Calculated properties

Compound, Case, Theory, Remark, Result
an isolated pair of neutral Kr and Te atoms, "lowest electronic state found, the interaction energy over the bare nuclei's repulsion", scalar-relativistic r²SCAN, not checked against measurements, interatomic screening function at 1.3 Å separation 0.00364; interatomic screening function at 1.4 Å separation 0.00271; interatomic screening function at 1.5 Å separation 0.00200; interatomic screening function at 1.6 Å separation 0.00146; interatomic screening function at 1.8 Å separation 0.000771; interatomic screening function at 2 Å separation 0.000405
gaseous WPhF5, name: pentafluoro(phenyl)tungsten, binary-encounter-Bethe (BEB) theory on Hartree-Fock orbitals with an ωB97M-V threshold, not checked against measurements; Hartree-Fock's electronic state may differ from DFT's, 10 eV total electron ionisation (EI) cross-section 0.0441 Å²; 12 eV total electron ionisation (EI) cross-section 0.612 Å²; 15 eV total electron ionisation (EI) cross-section 1.61 Å²; 20 eV total electron ionisation (EI) cross-section 4.11 Å²; 30 eV total electron ionisation (EI) cross-section 9.98 Å²; 50 eV total electron ionisation (EI) cross-section 16.0 Å²